DFT results

| Compound | Space group | Theory | Remark | Formation energy from the elements [eV atom⁻¹] |
|---|---|---|---|---|
| tetragonal Pd2BaAsSb | I4/mmm, tetragonal | LAK | doubtful: it includes the strain energy of another functional's geometry | -0.76 |
| tetragonal Sn2RuRhBa | P4/nmm, tetragonal | r2SCAN | - | -0.39 |